First-principles data

With r2SCAN meta-GGA, we obtain for ordered K<sub>0.5</sub>Na<sub>0.5</sub>ZnP [No. 99] (using the RbNaZn<sub>2</sub>P<sub>2</sub> cell parameters) (remark: without LO-TO splitting) a highest Γ-point phonon frequency of 292 cm⁻¹.
Calculations on LaAuS<sub>2</sub> [No. 58] with r2SCAN meta-GGA (remark: without LO-TO splitting) yield a highest Γ-point phonon frequency of 341 cm⁻¹.
Calculations on VTaNb [No. 156] with DFT (PBEsol) (remark: without LO-TO splitting) yield a highest Γ-point phonon frequency of 185 cm⁻¹.
Calculations on RbPN2 [Fd-3m] with rVV10 (remark: without LO-TO splitting) yield a highest Γ-point phonon frequency of 1225 cm⁻¹.
With DFT (PBEsol), we obtain for HgZn3Se2Te2 [R3m] (+1% uniaxial strain along [1-100]) (remark: without LO-TO splitting) a highest Γ-point phonon frequency of 219 cm⁻¹.
Calculations on CsHF [C2/m] (+1.5% uniaxial strain along [100], other dimensions held) with DFT (PBEsol) (remark: without LO-TO splitting) yield a highest Γ-point phonon frequency of 4004 cm⁻¹.
With PET-OMat-S (machine-learned potential), we obtain for ZrTiPt [No. 129] (remark: without LO-TO splitting) a highest Γ-point phonon frequency of 282 cm⁻¹.
With PET-OMAD-S (machine-learned potential), we obtain for hcp Pb [No. 194] (initial structure: hcp) (remark: without LO-TO splitting) a highest Γ-point phonon frequency of 61 cm⁻¹.